Ta2Ti2S6TeSe in Cm
functional: PET-OMAD-S (machine-learned potential)
lowest optical-branch frequency at the BZ center (negative for an imaginary mode): 84.84 cm^-1

SrAgPb in P-62m
functional: DFT (PBEsol)
remark: without LO-TO splitting
highest-frequency Γ mode without LO–TO splitting: 122 cm^-1

C6H8N10O10 in P-1, biaxially strained by +1.6% in the (010) plane, cell otherwise fixed
functional: B3PW91
computed electronic band gap: 4.0 eV

MnFeRhGe in F-43m
functional: PET-OMat-S (machine-learned potential)
bulk modulus B: 178 GPa

C10H6Cl2N2S2 in P-1, external pressure of 2 GPa
functional: optB88-vdW
computed min. direct gap: 2.251 eV

Na2HI in P4/mmm
functional: HSE06+BSE
median photon energy hν for optical transitions: 4.571 eV

Li2HgGeS2Se2 in Fmm2, (001)-plane biaxial strain: -1%
functional: r2SCAN meta-GGA
remark: doubtful
reciprocal of the direction-averaged inverse hole effective mass: 1.044 m₀

Ti3Ni5 in Cmmm
functional: BEEF-vdW
remark: doubtful: it includes the strain energy of another functional's geometry
enthalpy of formation: -0.3 eV atom⁻¹

Ta6W in C2/m, +3% biaxial strain in the (010) plane
functional: r2SCAN meta-GGA
computed electronic band gap: 0.0 eV

B2Cl3I3 in P-6
functional: PBEsol+D3(BJ)
remark: doubtful: it includes the strain energy of another functional's geometry
enthalpy of formation: -0.7 eV atom⁻¹

Hf4AlC2Se in P-6m2, (0001)-plane biaxial strain: +1.5%
functional: SG4
electronic DOS in a window of about ±0.2 eV centered on the Fermi energy: 0.192 states/eV per atom
energy relative to the unstrained structure: 7.316 meV/atom
average in-plane stress (tensile positive): 4.818 GPa

Sr2HfTiO6 in P4/mmm, external pressure of 5 GPa
functional: GW (G₀W₀@r2SCAN)
lowest photon energy hν with α ≥ 10 μm⁻¹: 5.053 eV
optical reflectance for 589 nm light: 12.19 %
n(589 nm): 2.073
imaginary part of the refractive index at 589 nm: 0.000
n(193 nm): 1.953
imaginary part of the refractive index at 193 nm: 1.007